Formula; Method; Remark; Harmonic Gibbs free energy of adsorption at 10 Pa and 200 °C [eV]; Harmonic Gibbs free energy of adsorption at 10 Pa and 300 °C [eV]; Harmonic Gibbs free energy of adsorption at 10 Pa and 400 °C [eV]
Al(C2H5)2Cl adsorbed on η2-CuAl(001) terminated by Al and Cu (axes b < c < a); RPBE//rev-vdW-DF2; the same calculation in rev-vdW-DF2 missed its lab check on binding energies; 0.68; 0.95; 1.23
CH3C(CH2)CH3 on Al-terminated NiAl(100); RPBE//rev-vdW-DF2; the same calculation in rev-vdW-DF2 missed its lab check on binding energies; 0.60; 0.87; 1.13
AlI on Al-terminated Ni2Al3(10-11); r2SCAN+rVV10//rev-vdW-DF2; the same calculation in rev-vdW-DF2 missed its lab check on binding energies; -1.48; -1.23; -0.99
cyclo[CH2CH2CH2CH2CH2]* on Si-terminated HfSi(210) (b < c < a setting); optB88-vdW//rev-vdW-DF2; the same calculation in rev-vdW-DF2 missed its lab check on binding energies; 0.58; 0.82; 1.06
Al(EtCp) adsorbed on Al/Ru-terminated RuAl(110); RPBE//rev-vdW-DF2; the same calculation in rev-vdW-DF2 missed its lab check on binding energies; -0.70; -0.42; -0.14
PtF4* on Pt(111); r2SCAN+rVV10//rev-vdW-DF2; the same calculation in rev-vdW-DF2 missed its lab check on binding energies; -2.06; -1.80; -1.54
CH2CHCCH* on Ir(100); r2SCAN+rVV10//rev-vdW-DF2; the same calculation in rev-vdW-DF2 missed its lab check on binding energies; -3.52; -3.20; -2.89
Zr(CH3O)(MeCp)2(CH3) adsorbed on Al-terminated D023-ZrAl3(110); optB88-vdW//rev-vdW-DF2; the same calculation in rev-vdW-DF2 missed its lab check on binding energies; 0.14; 0.47; 0.79